First-principles data

With r²SCAN and r²SCAN+rVV10, we obtain for paraelectric SbSI (Pnma) a static dielectric constant κ of 119.0. Measurements on SbSI (phase not stated) find a static permittivity of 2200 (273 K).
With r²SCAN+U and HSE06, we obtain for apatite-type Mn3Ba5O12F a static dielectric constant κ of 11.5.
With DFT (r2SCAN), we obtain for Li6ZnO4 (P42/nmc) a static dielectric constant κ of 8.3.
With r²SCAN and r²SCAN+rVV10, we obtain for CsCl-type TlI (Pm-3m) a static dielectric constant κ of 40.7. In the lab, it shows a static permittivity of 29.6 (cubic, 293 K, at 10 kHz).
Calculations on In2TeSe4 (I4/m) with r²SCAN and r²SCAN+rVV10 yield a static dielectric constant κ of 18.5.
With r²SCAN+U and HSE06, we obtain for Mo2FeKO8 (P-3m1) a static dielectric constant κ of 8.9.
With DFT (r2SCAN), we obtain for TiIn2MgO6 (R3) a static dielectric constant κ of 17.1.
With DFT (r2SCAN), we obtain for Na2CS3 (C2/c) a static dielectric constant κ of 7.9.